Simulation summary

According to rev-vdW-DF2, an ordered monolayer of the thiol C12H26S (R-SH → RS* + ½ H2, R = dodecyl) on unfunctionalized TiN(100) (molecules packed at 4.48 per nm², 2 to a cell) (remark: this kind of calculation missed its lab check; such tilts were far too large) has an average angle between the molecular tails and the surface normal of 40 deg.

According to rev-vdW-DF2, an ordered monolayer of the thiol C12H26S (R-SH → RS* + ½ H2, R = dodecyl) on clean Mo(110) (molecules packed at 4.09 per nm², 2 to a cell) (remark: this kind of calculation missed its lab check; such tilts were far too large) has an average angle between the molecular tails and the surface normal of 44.5 deg.

According to rev-vdW-DF2, an ordered monolayer of the thiol C6H6S (R-SH → RS* + ½ H2, R = phenyl) on clean Cu(111) (molecules packed at 4.55 per nm², 2 to a cell) (remark: this kind of calculation missed its lab check; without the metal adatoms that real thiolates bind; such tilts were far too large) has an average angle between the molecular tails and the surface normal of 35.5 deg.

According to rev-vdW-DF2, an ordered monolayer of the phosphonic acid C12H11O3P (R-PO(OH)2 → RPO3H* + H*, R = biphenyl-4-yl, H* on a surface anion) on pristine m-HfO₂(001) (molecules packed at 2.53 per nm², 2 to a cell) (remark: this kind of calculation missed its lab check; such tilts were far too large; protons moved, so the layer isn't quite the equation's product; includes a rearrangement of the surface) has an average angle between the molecular tails and the surface normal of 57.5 deg.